Computed values

ordered Zn₀.₇₅Cd₀.₂₅F₂ (Pm-3m, no. 221) by PBE+D3 (remark: without LO-TO splitting) → highest Γ-point phonon frequency 461 1/cm
TiN (titanium(III) nitride), (001) plane strained biaxially by +0.75% by DFT (LDA) → calculated bandgap 0.00 eV; vs measured: unstrained TiN (rock-salt (B1), Fm-3m): band gap 0 eV (a metal, no gap)
Al₃Ga₂InN₆ (Cm, no. 8), uniaxial strain ε = +3% along [100] by mBJ → calculated Eg^dir 3.416 eV
Cu₂Co (Fm-3m, no. 225) by DFT-PBEsol (remark: without LO-TO splitting) → highest Γ-point phonon frequency 257 1/cm
Ni₁₂Y₂As₇ (P-6, no. 174), (0001) plane strained biaxially by +2% by DFT-PBE → volume 14.2 A^3/atom
IrPbPAs (P3m1, no. 156), (0001) plane strained biaxially by -2% by LAK → average DOS within approximately ±0.2 eV of the Fermi level 0.420 states/eV per atom, mean Fermi velocity ⟨vF⟩ 6.767 10⁵ m/s
Co₆Y₂Ba₄O₁₃ (Fmmm, no. 69) by DFT-r2SCAN → maximum local spin moment 2.500 μB
NiTiZr₂Si₄ (Pm, no. 6), -3% strain along [010], no Poisson relaxation by DFT-PBE → avg. NN distance rNN 2.478 Å, d_min(Zr–first shell) 2.666 Å, d_max from Zr to its first coordination shell 3.479 Å